First-principles data

crystal; symmetry; case; functional; energy relative to the unstrained cell [meV/atom]; mean in-plane stress, positive in tension [GPa]
Co3KCs2Se6; C2/m; -1.2% (100) biaxial strain; r2SCAN meta-GGA; 1.979; -1.171